DFT results

With r2SCAN on HSE06 geometries, we obtain for O-site C adjacent to Zr-site Si in monoclinic ZrO₂ (charge +1, spin 1/2, on the O site with 4 Zr at a mean 2.21 Å, about C1 symmetry, nucleus: Zr with 7 O at 2.02 to 2.31 Å, 3.21 Å from the atom with the most spin) (remark: this charge is never the stable one; the isotropic part lacks core polarization; in a test radical the isotropic part was over 25% off the all-electron value) an anisotropic component (A∥ − A_iso)/2 of the ⁹¹Zr hyperfine tensor of -1.27 MHz. Calculations on Hf-site La adjacent to Hf-site W in ordered Hf₀.₅Zr₀.₅O₂ (Pc) (polar orthorhombic phase, Hf and Zr in alternate (001) planes, charge -1, spin 1, about C1 symmetry, nucleus: Zr with 7 O at 2.01 to 2.34 Å, 3.44 Å from the atom with the most spin) with DD-PBE0 on HSE06 geometries (remark: hardly checked against measurements for such a metal; the isotropic part lacks core polarization) yield an anisotropic component (A∥ − A_iso)/2 of the ⁹¹Zr hyperfine tensor of -0.44 MHz.